According to PBEsol+DMFT on the frontier bands at 600 K, paramagnetic, triclinic AlH6O6V (P1) (kelvin: 600) has a paramagnet's gap by DMFT on the frontier bands of 4.6 eV, a paramagnet's lasting local moment along one axis by DMFT on the frontier bands of 2 μB and an instantaneous local moment along one axis by DMFT on the frontier bands of 2 μB.
At the PBEsol+DMFT on the frontier bands at 600 K, paramagnetic level, orthorhombic Cl2Cr (Pnnm) (kelvin: 600) shows a paramagnet's gap by DMFT on the frontier bands of 5.1 eV, a paramagnet's lasting local moment along one axis by DMFT on the frontier bands of 4 μB and an instantaneous local moment along one axis by DMFT on the frontier bands of 3.99 μB.